When a neutral Se-on-Sb antisite (3-fold site) in Sb2OSSe (C2/m) (30-atom cell) is calculated with r2SCAN+D3(BJ), the mean outward NN displacement Δr around the defect is -0.040 angstrom and the maximum host-atom displacement Δr_max is 0.177 angstrom. When neutral Mg on the Al site in Mg2Au4AgAl (R-3m) (32-atom supercell) is calculated with r2SCAN, the mean outward NN displacement Δr around the defect is 0.065 angstrom and the maximum host-atom displacement Δr_max is 0.096 angstrom. When a neutral B vacancy in InAl2BAs4 (R3m) (32-atom supercell) is calculated with r2SCAN, the mean outward NN displacement Δr around the defect is -1.548 angstrom and the maximum host-atom displacement Δr_max is 1.548 angstrom. When neutral Se on the In site in InSnSe3 (P-1) (30-atom supercell) is calculated with r2SCAN, the mean outward NN displacement Δr around the defect is 0.107 angstrom and the maximum host-atom displacement Δr_max is 0.459 angstrom. We ran r2SCAN on a neutral Co-on-Zn antisite (12-fold site) in HfCo4Zn8 (C2/m) (26-atom cell) and found that its mean outward NN displacement Δr around the defect is -0.059 angstrom and its maximum host-atom displacement Δr_max is 0.242 angstrom. We ran r2SCAN on a neutral Au vacancy (next to 2 Au, 4 In and 2 Sb) in InAu2Sb (Pm) (32-atom cell) and found that its mean outward NN displacement Δr around the defect is 0.004 angstrom and its maximum host-atom displacement Δr_max is 0.152 angstrom. When neutral Si on the Cu site in Ca2Ni3CuSi2 (P3m1) (32-atom supercell) is calculated with r2SCAN, the mean outward NN displacement Δr around the defect is -0.017 angstrom and the maximum host-atom displacement Δr_max is 0.141 angstrom. We ran r2SCAN on a neutral S vacancy in CsCu3S2 (P-3m1) (36-atom cell) and found that its mean outward NN displacement Δr around the defect is 0.001 angstrom and its maximum host-atom displacement Δr_max is 0.253 angstrom.